DFT results

Within r²SCAN, CaHg2CdF8 (I-4m2) is found to have a formation energy of -2.49 eV atom⁻¹. Within r²SCAN, Rb2SrZn2O4 (C2/m) is found to have a formation energy of -1.80 eV atom⁻¹. BrCl2Ir (Cm) was studied in r2SCAN+rVV10, where its formation energy equals -0.63 eV atom⁻¹. Within r²SCAN, Co2GaGeMn2 (Pmc2_1) is found to have a formation energy of -0.19 eV atom⁻¹. C9H11BrN2O4 (P2_1) was studied in r2SCAN+rVV10, where its formation energy equals -0.31 eV atom⁻¹. F7K2Pu (C2/c) was studied in r²SCAN, where its formation energy equals -3.35 eV atom⁻¹. FeHf2V3 (R-3m) was studied in r²SCAN, where its formation energy equals -0.10 eV atom⁻¹. C18H24Cl2N4O2 (P-1) was studied in r2SCAN+rVV10, where its formation energy equals -0.28 eV atom⁻¹. BaPt2Si2 (Fddd) was studied in r²SCAN, where its formation energy equals -0.95 eV atom⁻¹. La3Pd2Ga3 (P-62m) was studied in r²SCAN, where its formation energy equals -0.72 eV atom⁻¹. Within r²SCAN, ordered ScMg0.5Hg0.5 (Fm-3m) is found to have a formation energy of -0.27 eV atom⁻¹. Within r²SCAN, AgBaGeSr (F-43m) is found to have a formation energy of -0.42 eV atom⁻¹. Within r2SCAN+U, C2FeO6Zn (P-1) is found to have a formation energy of -1.64 eV atom⁻¹. Within r2SCAN+rVV10, Ac2Cs2S6U (C2/m) is found to have a formation energy of -2.05 eV atom⁻¹. Within r2SCAN+rVV10, C11H15NO5 (P-1) is found to have a formation energy of -0.33 eV atom⁻¹. H6LiTa2 (C2/m) was studied in r²SCAN, where its formation energy equals -0.24 eV atom⁻¹. Na3NpS6Sr2 (C2/m) was studied in r2SCAN+rVV10, where its formation energy equals -1.82 eV atom⁻¹. Within r2SCAN+U, AgCu2O6Te (C2/c) is found to have a formation energy of -0.74 eV atom⁻¹. Within r²SCAN, RbNaSnO3 (C2/c) is found to have a formation energy of -1.80 eV atom⁻¹. Ag5Cl2S4Sb (Amm2) was studied in r²SCAN, where its formation energy equals -0.34 eV atom⁻¹. Ga3Ir4Sc (P4/mmm) was studied in r²SCAN, where its formation energy equals -0.68 eV atom⁻¹. Within r2SCAN+rVV10, TlYGeCl6 (P312) is found to have a formation energy of -1.76 eV atom⁻¹. Within r2SCAN+rVV10, Ag3Br7Tc (Cm) is found to have a formation energy of -0.43 eV atom⁻¹. Within r2SCAN+rVV10, As6RaSr (Cm) is found to have a formation energy of -0.71 eV atom⁻¹.